First-principles data

Calculations on Mn3 cluster adsorbed on monolayer MoTe2 (non-reacted adsorption configuration) with GGA-PBEsol (remark: the same calculation in r2SCAN+rVV10 missed its lab check; an atom lies within the surface; rests on an intact structure that is metastable against reacting with the surface; its magnetic state differs between methods) yield a heaped or upright form energy, taken relative to the flat-lying form of -1.55 eV.
Calculations on 5-atom Al nanocluster on bare Si-Co-Si-terminated CoSi2(111) (non-reacted adsorption configuration) with r2SCAN+rVV10 (remark: this method missed its lab check; the flat form isn't level) yield a heaped or upright form energy, taken relative to the flat-lying form of 1.30 eV.